We ran CAM-B3LYP on Rb2CdF2I2 (I4/mmm) and found that its calculated band gap is 6.4 eV.

When HfTa2S4Se2 (P-3m1) is calculated with HSE12s, the calculated band gap is 0.0 eV.

When Y2AlInBr8 (P-1) is calculated with HSE06 hybrid DFT, the calculated band gap is 2.5 eV.

When Mo2SnPb3 (Fmm2) is calculated with HSE06 hybrid DFT, the calculated band gap is 0.0 eV.

When BaSr2Mg (P4mm) is calculated with HSE06 hybrid DFT, the calculated band gap is 0.0 eV.

We ran DFT-LDA on SrLaGa4 (I-4m2) and found that its calculated band gap is 0.0 eV.

We ran PBE0-1/3 on Ba2ZrGeO6 (Fm-3m) (fixed Ba2ZrSnO6 cell) and found that its calculated band gap is 6.1 eV.

We ran HSE06 hybrid DFT on Zn5Pb (R32) and found that its calculated band gap is 0.0 eV.